compound & space group & case & functional & remark & electron affinity [eV] \\
\hline
PoGa2Se4 & I4/m & (100) surface, 7.5 Å film & N12-SX & - & 3.76 \\
Ca$_{5}$ZnO$_{6}$(0 1 0) surface & C2/m & 5.0 Å film & LDA & - & 2.15 \\
Hf$_{4}$ZrS$_{4}$Se$_{6}$ & Cm & nanosheet, 1 layer & rVV10 & - & 5.19 \\
KZnP & - & (11$\bar{2}$0)-cut slab, about 10 Å thick (on the ordered crystal's own axes), with Cs for the outermost K & HSE06 & - & 1.61 \\
ZrSnSe$_{4}$ & Cmc2$_{1}$ & nanosheet, 3 layers & HSE12s & - & 4.10 \\
Hg3SeTe2 & Imm2 & (010) surface, 6.8 Å film & vdW-DF2 & - & 4.75 \\
MgCd2Cl6 & C2/m & sheet, 3 layers & TASK & - & 2.64 \\
Hf$_{2}$TiO$_{6}$(0 0 1) surface & P4$_{2}$/mnm & 18.7 Å film & r2SCAN+D3(BJ) & - & 1.95 \\
ZrTeHI & - & Se substituting for Te (Se$_{\mathrm{Te}}$) in a sheet, 1 in 9 & HSE06 & doubtful & 2.40 \\
Ag$_{2}$O$_{3}$(1 1 0) surface & Fdd2 & 12.1 Å film & LDA & - & 6.52 \\
Mo$_{3}$S$_{5}$Te & - & neutral S vacancy (V$_{\mathrm{S}}$) (site 4 of 5) in a sheet, 27-atom cell & HSE06 & doubtful & 4.02 \\
AsP & P3m1 & sheet, 2 layers & HISS & doubtful: this k-mesh is coarse for a metal & 4.58 \\
In$_{2}$Ga$_{3}$Sb$_{5}$(1 0 0) surface & I$\bar{4}$m2 & 8.9 Å film & r2SCAN+rVV10 & - & 4.03 \\
BaCaPb(0 0 1) surface & P4/nmm & 8.4 Å film & PBEsol & - & 1.87 \\
LiBaGaP$_{2}$(1 1 0) surface & C2/m & 7.6 Å film & PBEsol & - & 3.18 \\
Fr$_{5}$HF$_{4}$(0 0 1) surface & I4/m & 6.1 Å film & HISS & - & 0.58 \\